CoAl2 (Fddd) / MACE-MPA-0 (machine-learned potential) (remark: without LO-TO splitting) / maximum zone-center phonon frequency (no LO-TO splitting) 382 cm⁻¹
CHP5O3 (Cc) / SevenNet-0+D3(BJ) (machine-learned potential) (remark: doubtful: it relaxed to a cell whose proportions differ from the given one's by over 8%; without LO-TO splitting) / maximum zone-center phonon frequency (no LO-TO splitting) 2365 cm⁻¹
Zr2Sn2S7Se (Cm) / MACE-MPA-0 (machine-learned potential) (remark: without LO-TO splitting) / maximum zone-center phonon frequency (no LO-TO splitting) 307 cm⁻¹
C26H28N4O2 (P2_1/c) / r2SCAN+D3(BJ) (remark: without LO-TO splitting) / maximum zone-center phonon frequency (no LO-TO splitting) 3239 cm⁻¹